Simulation summary

- transition state for protolytic elimination of HF from ReF6 + HN(CH3)2 to form Re(N(CH3)2)F5 in the gas phase, doublet path: ωB97X-D3(BJ) forming H–F bond length 1.04 angstrom, Mayer bond index for the forming H-F bond 0.68
- the transition state of the gas-phase protolysis WO(NH2)2F2 + NH3 → WO(NH2)3F + HF, singlet path: ωB97X-D3(BJ) forming H–F bond length 1.01 angstrom, Mayer bond index for the forming H-F bond 0.73
- initial complex formed between Ti(OH)F3 and H2O in the gas phase before protolytic cleavage to Ti(OH)2F2 and HF, singlet: ωB97X-D3(BJ) hydrogen–fluorine distance for the bond that the reaction forms 2.46 angstrom, MBO(H–F) for the bond formed during the reaction 0.00
- entrance-channel complex of the protolysis NbF5(g) + CH3C(O)OH(g) → Nb(CH3C(O)O)F4(g) + HF(g), singlet: ωB97X-D3(BJ) hydrogen–fluorine distance for the bond that the reaction forms 1.64 angstrom, MBO(H–F) for the bond formed during the reaction 0.09
- initial complex formed between W(OH)3F3 and H2O in the gas phase before protolytic cleavage to W(OH)4F2 and HF, singlet: ωB97X-D3(BJ) hydrogen–fluorine distance for the bond that the reaction forms 3.85 angstrom, MBO(H–F) for the bond formed during the reaction 0.00
- GaHF2 + H2 → GaH2F + HF TS (protolysis, gas phase), singlet path: ωB97X-D3(BJ) forming H–F bond length 1.18 angstrom, Mayer bond index for the forming H-F bond 0.40